DFT results

According to harmonic transition-state theory on optB88-vdW//rev-vdW-DF2, NH decomposition (NH* → H* + N*) over Ru(0001) already covered by 5.9 NH per nm² (supercell area of 1.02 nm²) (remark: the same calculation in rev-vdW-DF2 missed its lab check on clean surfaces' barriers) has a log10(kf/s⁻¹) at 200 °C of 1.2, a log10(kf/s⁻¹) at 300 °C of 3.3, a log10(kf/s⁻¹) at 400 °C of 4.8 and a log10 of the reverse rate coefficient in s⁻¹ per surface site at 300 °C, for unit coverages of the reacting species of 1.8.
According to harmonic transition-state theory on RPBE//rev-vdW-DF2, the surface reaction MoO2Br2_ads → MoO2Br_ads + Br_ads on Mo(110) with 10.7 × 10¹⁴ cm⁻² of preadsorbed Si (supercell area of 1.12 nm²) (remark: an adsorbed state may be short-lived; no saddle, as the path falls straight to the products; may be too fast, as any rise to the separated fragments isn't counted) has a log10(kf/s⁻¹) at 200 °C of 13.0, a log10(kf/s⁻¹) at 300 °C of 13.1 and a log10(kf/s⁻¹) at 400 °C of 13.1.